{"formula": "Co3Mn4", "sg": "R-3", "xc": "r2SCAN", "shear modulus G [GPa]": 104, "Young's modulus (Y) [GPa]": 259}
{"formula": "Cr2V2C3 (001)", "sg": "C2/m", "xc": "r2SCAN", "vacuum work function [eV]": 4.19}
{"formula": "Y2CTe", "sg": "R-3m", "xc": "r2SCAN", "net spin moment [Bohr magnetons per atom]": 0.00}
{"formula": "La5Sb4S (001)", "sg": "I4/m", "xc": "r2SCAN", "E_surf [J/m²]": 0.53}
{"formula": "Au3LaSr", "sg": "Cmcm", "xc": "r2SCAN", "V/N [Å³ per atom]": 26.4}
{"formula": "Ta3AlO9", "sg": "C2/c", "xc": "r2SCAN", "ρ_calc [g/cm^3]": 6.64, "decomposition energy (negative if stable) [meV atom⁻¹]": 202, "E_coh [eV per atom]": 7.02}
{"formula": "Fe2Si3", "sg": "P-3m1", "xc": "r2SCAN", "remark": "not an altermagnet", "current spin polarization along the optimal direction [%]": 0.00, "largest altermagnetic band splitting [eV]": 0.00, "average AM spin splitting [eV]": 0.000}
{"formula": "Al3Mn2Si2", "sg": "Cm", "xc": "r2SCAN", "V/N [Å³ per atom]": 13.2}
{"formula": "Ru3Si (102)", "sg": "P4/mmm", "xc": "r2SCAN", "vacuum work function [eV]": 5.12}
{"formula": "Y2Ir2Si", "sg": "Immm", "xc": "r2SCAN", "bulk modulus [GPa]": 130}
{"formula": "cotunnite-type CaH2", "sg": "Pnma", "xc": "diffusion Monte Carlo on cohesion (with LDA's fixed nodes)", "diffusion Monte Carlo cohesive energy [eV per atom]": 2.83, "observed": "cohesive energy 2.75 eV per atom"}
{"formula": "Zn2LaPN4", "sg": "I-42m", "xc": "HSE06", "calculated smallest direct band-gap energy Eg,dir [eV]": 3.70}